Compound	System	Theory	Result
product complex of the vapor-phase ligand redistribution PtF6 + SiH2Cl2 → PtClF5 + SiH2ClF	triplet	ωB97X-D3(BJ)	interatomic distance R(Pt-F) for the bond cleaved during the reaction 3.67 Å; Mayer bond index of the Pt-F bond that the reaction cleaves 0.00; interatomic distance R(Si-Cl) for the bond cleaved during the reaction 2.26 Å; Mayer bond index of the Si-Cl bond that the reaction cleaves 0.74; Pt–Cl distance (bond formed in the reaction) 2.32 Å; Pt–Cl Mayer BO (bond made in the reaction) 0.60
the product complex of the gas-phase ligand exchange PtF6 + In(CH3)3 → Pt(CH3)F5 + In(CH3)2F	triplet	ωB97X-D3(BJ)	interatomic distance R(Pt-F) for the bond cleaved during the reaction 4.61 Å; Mayer bond index of the Pt-F bond that the reaction cleaves 0.00; interatomic distance R(In-C) for the bond cleaved during the reaction 4.30 Å; Mayer bond index of the In-C bond that the reaction cleaves 0.00; Pt–C distance (bond formed in the reaction) 1.99 Å; Pt–C Mayer BO (bond made in the reaction) 0.99